Computed values

| compound | symmetry | theory | remark | elastic-constant Debye temperature T_D [K] |
|---|---|---|---|---|
| Al3Nb3N8 | Pm | SevenNet-l3i5 (machine-learned potential) | - | 448.1 |
| orthorhombic Cs2PbCdBrCl5 | Pmmm, no. 47 | SevenNet-0 (machine-learned potential) | - | 150.4 |
| SnSiC2 | P-4m2 | PBEsol | - | 661.7 |
| orthorhombic Ba5SrGaBiO2 | Pmm2, no. 25 | SevenNet-l3i5 (machine-learned potential) | - | 158.4 |
| monoclinic Bi4Se4I3Br | Pm, no. 6 | PET-OMAD-S (machine-learned potential) | - | 108.1 |
| tetragonal AlInP2 | P-4m2, no. 115 | r2SCAN | - | 394.9 |
| Si3GeSn2 | Imm2 | PET-OMat-S (machine-learned potential) | - | 292.9 |
| monoclinic La2SeO6 | C2/c, no. 15 | MACE-MPA-0+D3(BJ) (machine-learned potential) | - | 361.8 |
| rhombohedral SnPbZrTiO6 | R3m, no. 160 | revPBE+U | - | 284.1 |
| orthorhombic SnGeSi4 | Imm2, no. 44 | PET-OMAD-S (machine-learned potential) | - | 376.0 |
| cubic ZnCdIn4O8 | F-43m, no. 216 | MACE-MPA-0+D3(BJ) (machine-learned potential) | - | 377.9 |
| tetragonal ScAlN2 | P4/mmm, no. 123 | PET-MAD-S 1.6 (machine-learned potential) | - | 1018 |
| L10 CuNi | - | PBEsol | - | 417.3 |
| rhombohedral Ag2TaSbO6 | R-3, no. 148 | MACE-MPA-0 (machine-learned potential) | - | 426.2 |
| rhombohedral Ag3NbTe3S | R3m, no. 160 | PET-OMAD-S (machine-learned potential) | - | 156.9 |
| monoclinic CsK2Cl3 | C2/m, no. 12 | LDA | - | 229.6 |
| CaEu | P-6m2 | PBE | - | 140.2 |
| monoclinic Pb2SSe | Cm, no. 8 | PBE | - | 158.9 |
| orthorhombic Ga2NP | Pmn2_1, no. 31 | MACE-MPA-0 (machine-learned potential) | - | 361.1 |
| LiNa3O2 | Ibam | PBE | - | 310.4 |
| orthorhombic BaSrZrTiO6 | Pmm2, no. 25 | rigid-ion Morse (force field) | doubtful | 570.6 |
| cubic Ca4Se3S | Pm-3m, no. 221 | r2SCAN | - | 353.0 |
| tetragonal Na2BrCl | P4/mmm, no. 123 | TPSS | - | 254.4 |
| rhombohedral Pb3CdS4 | R-3m, no. 166 | PBE | - | 201.4 |